{"compound": "Na3AuO", "space_group": "Pm-3m", "method": "BEEF-vdW", "remark": "without LO-TO splitting", "highest phonon wavenumber at q = 0 (without LO–TO splitting) [1/cm]": 339}
{"compound": "Co2AlGe", "space_group": "P4/mmm", "method": "RPA@PBEsol", "remark": "doubtful: it includes the strain energy of another functional's geometry", "heat of formation [eV per atom]": -0.25}
{"compound": "PtWZr6", "space_group": "I4/mmm", "method": "PBEsol", "heat of formation [eV per atom]": -0.21}
{"compound": "Ir6CoFe2", "space_group": "P-31m", "method": "HSE06", "remark": "doubtful", "lowest zone-centre optic mode frequency (negative when imaginary) [1/cm]": 82.32}
{"compound": "low-pressure magnesium boron nitride", "system": "(0001)-plane biaxial strain: -1.5%", "method": "r2SCAN+rVV10", "strain energy per atom [meV per atom]": 4.489, "mean in-plane normal stress in the tension-positive convention [GPa]": -3.820}
{"compound": "TiZr2Zn3N6", "space_group": "C2/m", "method": "PBEsol", "reciprocal of the direction-averaged inverse hole effective mass [m0]": 0.537, "G_H [GPa]": 69.33, "Young's modulus (Voigt–Reuss–Hill average) [GPa]": 177.8, "VRH Poisson's ratio": 0.282, "polycrystalline longitudinal elastic wave velocity v_l [km s⁻¹]": 5.948}
{"compound": "ZnSr4", "space_group": "Pm-3m", "system": "cell parameters taken from Sr4Ag", "method": "LDA", "calculated bandgap [eV]": 0.00}
{"compound": "GaVF6", "space_group": "R-3", "system": "(0001) biaxial strain, ε_∥ = +2.25%, ε_⊥ = 0", "method": "MS2", "magnetic moment [μB/atom]": 0.25}